compound	symmetry	system	method	remark	result
Zr2Hf2P	#164	-	GGA-PBEsol	-	mean atomic volume 20.8 Å3/atom
Pt4CdSc	#216	-	HSE06	-	formation enthalpy -0.80 eV atom⁻¹
ordered KGa0.5In0.5O2	#10	-	r²SCAN	-	low-frequency dielectric constant 12.4
GaInO3	#36	+1.5% uniaxial strain along [100]	r2SCAN+D3(BJ)	without LO-TO splitting	highest optical phonon frequency at Γ 717 cm⁻¹
O (oxygen)	#136	at 1.5 GPa	HISS	-	net magnetic moment μ 1.00 μB/atom
TaZr2SiC4	#156	-	MACE-MPA-0 (machine-learned potential)	-	formation enthalpy -0.06 eV atom⁻¹
Sb2Se2Te	R-3m	+3% shear strain between [11-20] and [0001]	LDA	-	calculated minimum direct energy gap 0.433 eV
ordered In0.5Ga0.25Al0.25As0.75P0.25	#8	-	DD-RSH-CAM	-	calculated energy gap 1.31 eV